First-principles data

formula; space group; case; theory; remark; result
La10Si8O3; P6/mmm; dilute Y solute; r²SCAN; it replaces La; "E_sol at the solubility limit -0.18 eV; volume change ΔV -10.3 Å³ per solute atom"
carbon (C); No. 227; (Mg_C–Mg_C) defect complex; HSE; shallow levels aren't counted; lowest stable charge state -2 e
bulk 2H-molybdenum(IV) sulfide; -; N–vacancy pair moving on the S sublattice, 1+ charge state; r²SCAN; In r2SCAN, at the highest saddle, a mostly empty level lies below the host's valence edge, so the defect may not quite hold this charge there; "migration barrier within the (0 0 1) plane 3.34 eV; peak energy of the highest guest-atom jump 3.34 eV"
gallium(III) phosphide (GaP); -; (Mg_Ga–N_P) defect complex; r²SCAN; -; Eb for Mg_Ga⁻ + N_P⁰ ⇌ (Mg_Ga-N_P)⁻ (positive means attraction) 0.78 eV
aluminium diboride (AlB2); No. 191; isolated Si impurity; r²SCAN; it replaces Al; "E_sol at the solubility limit 2.22 eV; volume change ΔV 1.1 Å³ per solute atom; maximum binding energy between the solute and a neighbouring vacancy 0.23 eV"
CdI2-type hafnium disulphide; -; P_S defect; DD-RSH-CAM; -; "ZPL position for electron capture by a center of charge 0 1.38 eV; relaxation energy for electron capture in charge state 0 0.50 eV; mean energy of the phonons coupled to electron capture by a center of charge 0 27 meV; lower-bound Huang-Rhys factor for capture of an electron by the defect with charge 0 18.8; classical barrier for electron capture by multiphonon emission at a center of charge 0 0.39 eV; peak photon energy emitted if electron capture by the 0 charge state is radiative 0.88 eV"
ZrS3; Cmcm; Cl on S's site, site 4c at 0 0.72 0.25, in the growth that favours it most; r2SCAN+rVV10 with HSE06 band edges; -; "formation energy in the +1 charge state with the Fermi level at the valence band maximum -0.41 eV; formation energy in the -1 charge state with the Fermi level at the valence band maximum 2.78 eV"
KScO2; No. 166; C_O defect; r2SCAN with HSE06 band edges; further charges may be stable; "number of singly occupied orbitals in the +4 charge state 0.00; number of singly occupied orbitals in the 0 charge state 2; number of singly occupied orbitals in the -1 charge state 1; number of singly occupied orbitals in the -2 charge state 0.00"
(101) GaCrSnO6 surface; No. 102; terminated by O over Cr, from the bulk band edges; r²SCAN; -; electron affinity (EA) 6.8 eV
stannous oxide (SnO); No. 31; C_O defect; DD-RSH-CAM; further charges may be stable; "(+/-) CTL above the VBM 1.01 eV; (+/-) CTL below the CBM 1.40 eV; (-/2-) CTL above the VBM 1.67 eV; (-/2-) CTL below the CBM 0.74 eV"
rhombohedral Bi2Te3; R-3m; Sn on Bi's site, in the growth that favours it most; r2SCAN+rVV10 with HSE06 band edges; further charges may be stable; "formation energy in the 0 charge state with the Fermi level at the valence band maximum 0.39 eV; formation energy in the -1 charge state with the Fermi level at the valence band maximum 0.47 eV"
digallium tritelluride (Ga2Te3); No. 9; Ga_i defect; r2SCAN+rVV10 with HSE06 band edges; -; "ZPL position for electron capture by a center of charge +3 0.84 eV; relaxation energy for electron capture in charge state +3 0.18 eV; mean energy of the phonons coupled to electron capture by a center of charge +3 14 meV; lower-bound Huang-Rhys factor for capture of an electron by the defect with charge +3 13.3; classical barrier for electron capture by multiphonon emission at a center of charge +3 0.59 eV; peak photon energy emitted if electron capture by the +3 charge state is radiative 0.65 eV"
(0001) Cu3Ta7O19 surface; No. 176; terminated by half a layer of O over O; r²SCAN; -; mean of the two principal surface stresses (tension positive) 2.5 N/m
Sr3Te2S; No. 139; F_S defect; r2SCAN+rVV10 with HSE06 band edges; further charges may be stable; "E_ZPL (hole capture, initial charge 0) 2.21 eV; relaxation energy E_rel (hole capture, initial charge 0) 0.74 eV; mean phonon energy of the q → q + 1 hole-capture transition with q = 0 20 meV; lower limit on the Huang–Rhys factor for hole capture by a center of charge 0 37.7; classical energy barrier for hole capture by multiphonon emission at charge 0 0.72 eV; free-to-bound emission peak (radiative hole capture, initial q = 0) 1.47 eV"
(001) In4As3Te surface; No. 121; terminated by half a layer of In over 2 As and, on the other side, terminated by half a layer of In over AsTe; r2SCAN+rVV10; -; "average surface energy 0.61 J/m2; mean tensile surface stress averaged over in-plane directions 1.3 N/m"
Mg3NiO4; Pm-3m; (310) surface, ending in half a plane of Mg2O2 over MgO (out of MgNiO2) and Mg2O2, from the bulk band edges; HSE; -; electron affinity (EA) 0.7 eV
BaS2; C2/c; Br on S's site; HSE; -; "(+/0) CTL above the VBM 1.68 eV; (+/0) CTL below the CBM 1.03 eV; (0/-) CTL above the VBM 1.73 eV; (0/-) CTL below the CBM 0.97 eV"
La2IrIn8; P4/mmm; (113) surface, ending in 2 In over LaIn; r²SCAN; -; shift of the outer In atoms toward the vacuum, relative to the slab midplane -0.01 angstrom
indium(III) phosphide (InP); -; (C_P–v_In) defect complex; HSE; "C_P–v_In(+3) can rearrange into a lower defect; C_P–v_In can rearrange into a lower defect; v_In(0) can rearrange into a lower defect; the host may rearrange around v_In(0); v_In can rearrange into a lower defect"; Eb for Fermi level at the valence band maximum (positive means attraction) 2.73 eV
La0.25V0.75Pd3; No. 221; chemically disordered alloy; r²SCAN; -; "mean separation between nearest-neighbor vanadium and palladium atoms 2.78 angstrom; mean separation between nearest-neighbor lanthanum and palladium atoms 2.90 angstrom"
Cd2ZnSe2S; No. 36; v_S defect, in the growth that favours it most; r2SCAN+rVV10 with HSE06 band edges; further charges may be stable; ΔHf (EF = E_VBM + Eg/2) 1.28 eV
(20-1) monoclinic silicon monoarsenide surface; No. 12; terminated by As over 2 As, from the bulk band edges; r2SCAN+rVV10; -; ionization energy 5.0 eV
titanite-type CaAlTaO5; -; Tb_Ca defect, in the growth that favours it most; r2SCAN with HSE06 band edges; further charges may be stable; "formation energy in the +1 charge state with the Fermi level at the valence band maximum -3.82 eV; formation energy in the 0 charge state with the Fermi level at the valence band maximum 0.99 eV"
Hf5GaSb3; P63/mcm; neutral Ga vacancy, Ga-rich; r²SCAN; -; formation energy before geometry optimization 1.78 eV